Computed values

Formula, System, Method, Remark, Result
"InGaZnO4 (amorphous, quench rate = 3 K/ps)", "Ga atom (bonded to 4 O at 1.81 to 1.92 Å), sample 3, generated by quenching, no defect introduced", r2SCAN, such values missed their lab check; a learned potential made the glass, quadrupole interaction constant C_Q of the ⁷¹Ga nucleus 16.4 MHz; asymmetry parameter of the nuclear quadrupole interaction 0.66
amorphous Ga2O3, "Ga atom (bonded to 5 O at 1.85 to 1.97 Å), defect-free, quenched sample 2", LAK on r2SCAN geometries, such values missed their lab check; a learned potential made the glass, quadrupole interaction constant C_Q of the ⁷¹Ga nucleus -5.3 MHz
amorphous 1:3:2 indium-gallium-zinc oxide, "Ga atom (bonded to 4 O at 1.82 to 1.90 Å) (the lower in coupling of 2 such), sample 1, generated by quenching, no defect introduced", r2SCAN with semicore states, such values missed their lab check; a learned potential made the glass, quadrupole interaction constant C_Q of the ⁷¹Ga nucleus -17.4 MHz
amorphous In-Ga-Zn oxide (In:Ga:Zn = 2:3:1), "Ga atom (bonded to 5 O; to 4 O without the defect; 2.96 Å from the defect) at interstitial H (charge -1; as H on metal; nearest metals Zn at 1.6 Å, Ga at 1.9 Å, Zn at 2.3 Å, Ga at 2.8 Å and Ga at 3.0 Å)", r2SCAN, such values missed their lab check; a learned potential made the glass; usually not the lowest form at this charge, quadrupole interaction constant C_Q of the ⁷¹Ga nucleus -20.2 MHz; asymmetry parameter of the nuclear quadrupole interaction 0.84